First-principles data

compound & symmetry & system & theory & remark & result \\
\hline
Si(110) covered with hydrogen except at the reacting site & - & band of the Si-H stretch of SiH bonded to three Si (2 modes per cell) at the reacting site after the step SiHCl3(g) → SiHCl2* + Cl* (at two bonded surface atoms (bare Ge and bare Ge)), 1.3 nm² cell & r²SCAN+rVV10 & not checked against measurements; the product may have lower forms & IR intensity per cell from the dynamic dipole normal to the surface 7.6 km/mol \\
non-crystalline In–Ga–Zn oxide with [In]:[Ga]:[Zn] = 3:2:1 & - & hydroxyl's H at interstitial H (charge -1; with two electrons trapped on metals) & HSE06 on r²SCAN geometries & such values missed their lab check, which had only other elements; a learned potential made the glass; most sites may ionize in a larger cell; some sites aren't minima in HSE06; some sites include a lasting rearrangement of the glass; most sites are probably less stable than at charge +1 & mean magnitude of the ²H quadrupolar coupling constant C_Q over 32 sites 0.239 MHz; min abs(C_Q) for ²H over 32 sites 0.138 MHz; highest absolute value of C_Q(²H) across 32 sites 0.304 MHz; ²H C_Q magnitude std. dev. (1σ, 32 sites) 0.050 MHz; absolute ²H quadrupole coupling constant C_Q, averaged over the 9 sites where the attached O is coordinated by 2 In and 1 Ga 0.220 MHz; absolute ²H quadrupole coupling constant C_Q, averaged over the 3 sites where the attached O is coordinated by 2 In and 1 Zn 0.272 MHz \\
non-crystalline In–Ga–Zn oxide with [In]:[Ga]:[Zn] = 2:1:3 & - & O atom (bonded to 2 Ga and 2 Zn; 3.20 Å from the defect) at interstitial H (charge +1; as a hydroxyl; nearest metals Zn at 2.3 Å, Zn at 2.5 Å, Zn at 2.5 Å, Zn at 2.6 Å and Ga at 2.8 Å) & DFT-r2SCAN & not checked against measurements; a learned potential made the glass; without the cell's charged background, about 0.2 eV higher per unit of positive charge; with the core hole its sign may differ & ΔEB(O 1s, initial state) with respect to the pristine-film O average -0.45 eV; initial-state O 1s core-level binding energy shift relative to the same atom in the defect-free structure 0.07 eV \\
surface reaction CH3CH(CH)O_ads → CH3CHCH_ads + O_ads on C54-type TiSi2(131) terminated by both Si and Ti atoms (axis convention a < b < c) & - & - & rev-vdW-DF2 & not checked against measurements & energy of reaction with all species adsorbed separately -1.42 eV \\
F out-diffusion at Al-terminated NiAl(100) & - & the most weakly bound atom of an adsorbed layer of 10.6 F atoms/nm² (7 per cell), with the others left on the surface, from its most stable site up to 2.15 Å deep to that on the surface & BEEF-vdW on rescaled rev-vdW-DF2 geometries & not checked against measurements; the saddle leads to a state with a displaced host atom; not the effective barrier, as the route passes a lower minimum that would trap the atom & energy of the saddle point relative to the starting site, without zero-point energy 0.08 eV \\
gaseous SiCl3(OtBu) & - & name: (tert-butoxy)trichlorosilane & binary-encounter-Bethe (BEB) theory on G0W0 levels//ωB97X-D3(BJ) & not checked against measurements & electron-impact ionization rate constant (Maxwellian EEDF, Te = 2 eV) 3.3e-16 m³/s; electron-impact ionization rate constant (Maxwellian EEDF, Te = 3 eV) 3.5e-15 m³/s; electron-impact ionization rate constant (Maxwellian EEDF, Te = 5 eV) 2.8e-14 m³/s; electron-impact ionization rate constant (Maxwellian EEDF, Te = 10 eV) 1.6e-13 m³/s \\
NbAl3 (niobium trialuminide) & I4/mmm, #139 & Fe solute, rich limits set by the pure elements or spontaneous vacancies, ignoring other compounds & PBEsol on r²SCAN geometries & the same calculation in r2SCAN missed its lab check & activation energy for Al-vacancy-mediated diffusion at equilibrium under Nb-rich conditions, referenced to the most stable site 2.85 eV; equilibrium Ea for Al-vacancy-assisted diffusion from the ground-state site, Al-rich 5.05 eV \\
gas-phase silylation W((CH3)3CN)2(N(CH3)2)2 + Si2H6 → W((CH3)3CN)2(N(CH3)2)(SiH3) + SiH3N(CH3)2 & - & - & ωB97X-D3(BJ) & - & entropy of activation at 298 K with respect to the free reactants (singlet channel, 1 bar standard state) -227.7 J/(mol K); zero-point energy of the singlet transition state relative to the separated reactants 14.9 kJ/mol \\